We ran DFT-PBEsol on ScPd3Au3 (R-3, no. 148) and found that its min. optical phonon freq. at Γ (imag. as negative) is 68.21 cm^-1. When LaC8 (P6/mmm) is calculated with DFT-PBEsol, the min. optical phonon freq. at Γ (imag. as negative) is 124.5 cm^-1. We ran PET-OMAD-S (machine-learned potential) on Hf2Rh6C (Fm-3m) and found that its min. optical phonon freq. at Γ (imag. as negative) is 93.15 cm^-1. We ran SevenNet-0 (machine-learned potential) on CrAlF6 (R-3, no. 148) and found that its min. optical phonon freq. at Γ (imag. as negative) is 105.5 cm^-1. When TiNb3CN3 (R3m, no. 160) is calculated with SevenNet-0 (machine-learned potential), the min. optical phonon freq. at Γ (imag. as negative) is 83.36 cm^-1. When LaYGa2Al2 (P-3m1, no. 164) is calculated with DFT-PBEsol, the min. optical phonon freq. at Γ (imag. as negative) is 47.30 cm^-1. When CoNi2Al2 (I4/mmm, no. 139) is calculated with DFT-PBEsol, the min. optical phonon freq. at Γ (imag. as negative) is 176.5 cm^-1. When Hf6CoPd2 (Amm2, no. 38) is calculated with PET-OMat-S (machine-learned potential), the min. optical phonon freq. at Γ (imag. as negative) is 46.79 cm^-1. When V4W (R-3m, no. 166) is calculated with PET-OMat-S (machine-learned potential), the min. optical phonon freq. at Γ (imag. as negative) is 164.5 cm^-1. When Pb3Sn2Se4Te (R3m, no. 160) is calculated with DFT-PBEsol, the min. optical phonon freq. at Γ (imag. as negative) is 28.92 cm^-1. We ran DFT-PBEsol on BaPt2In (R-3m, no. 166) and found that its min. optical phonon freq. at Γ (imag. as negative) is 57.03 cm^-1. When FeNiCu2 (P4mm, no. 99) is calculated with PET-OMat-S (machine-learned potential), the min. optical phonon freq. at Γ (imag. as negative) is 132.3 cm^-1. When ZrPt5Zn4 (P4/mmm, no. 123) is calculated with DFT-PBEsol, the min. optical phonon freq. at Γ (imag. as negative) is 45.77 cm^-1. When ZrTiPd (I4mm, no. 107) is calculated with EAM (force field) (remark: doubtful: it relaxed to a cell whose proportions differ from the given one's by over 8%), the min. optical phonon freq. at Γ (imag. as negative) is 154.1 cm^-1. We ran DFT-PBEsol on MgSc5Zn4 (P4/mmm, no. 123) and found that its min. optical phonon freq. at Γ (imag. as negative) is 66.11 cm^-1. When BeCdSe2 (Pmn2_1, no. 31) is calculated with PET-MAD-S 1.6 (machine-learned potential), the min. optical phonon freq. at Γ (imag. as negative) is 44.48 cm^-1. We ran PET-OMat-S (machine-learned potential) on Zr4TiC5 (I4/mmm) and found that its min. optical phonon freq. at Γ (imag. as negative) is 119.6 cm^-1. We ran DFT-PBEsol on MgSc3Au2 (P4/mmm, no. 123) and found that its min. optical phonon freq. at Γ (imag. as negative) is 50.33 cm^-1. When FeTa2O6 (C2/m) is calculated with MACE-MPA-0 (machine-learned potential), the min. optical phonon freq. at Γ (imag. as negative) is 86.97 cm^-1. We ran PET-OMat-S (machine-learned potential) on trirutile-type nickel antimonate and found that its min. optical phonon freq. at Γ (imag. as negative) is 70.98 cm^-1. When La3Fe2B2N3 (I4/mmm) is calculated with PET-OMat-S (machine-learned potential), the min. optical phonon freq. at Γ (imag. as negative) is 83.03 cm^-1. When Zr6In2N (Fm-3m, no. 225) is calculated with PET-OMAD-S (machine-learned potential), the min. optical phonon freq. at Γ (imag. as negative) is 101.5 cm^-1. When Mg3Au2Zn2 (Cmmm) is calculated with DFT-PBEsol, the min. optical phonon freq. at Γ (imag. as negative) is 47.25 cm^-1. We ran DFT-PBEsol on Ti3AuAl2 (Cmmm, no. 65) and found that its min. optical phonon freq. at Γ (imag. as negative) is 122.5 cm^-1. We ran DFT-PBEsol on CaZrIr2Al (I-4m2, no. 119) and found that its min. optical phonon freq. at Γ (imag. as negative) is 103.5 cm^-1. We ran DFT-PBEsol on SrMgPdGe2 (I-4m2, no. 119) and found that its min. optical phonon freq. at Γ (imag. as negative) is 87.52 cm^-1. When TiWCu (P4/nmm, no. 129) is calculated with PET-OMat-S (machine-learned potential), the min. optical phonon freq. at Γ (imag. as negative) is 106.1 cm^-1. When Zr3PtN (Cmcm) is calculated with PET-OMAD-S (machine-learned potential), the min. optical phonon freq. at Γ (imag. as negative) is 80.73 cm^-1. We ran DFT-PBEsol on BeAg2SnTe4 (I-42m, no. 121) and found that its min. optical phonon freq. at Γ (imag. as negative) is 37.46 cm^-1. When CaPtSn (P-62m, no. 189) is calculated with PET-OMat-S (machine-learned potential), the min. optical phonon freq. at Γ (imag. as negative) is 66.12 cm^-1. When BaCo2B2 (I4/mmm) is calculated with MACE-MPA-0 (machine-learned potential), the min. optical phonon freq. at Γ (imag. as negative) is 86.95 cm^-1. We ran MACE-MPA-0 (machine-learned potential) on Ti2NiAs (P21/m) and found that its min. optical phonon freq. at Γ (imag. as negative) is 96.31 cm^-1.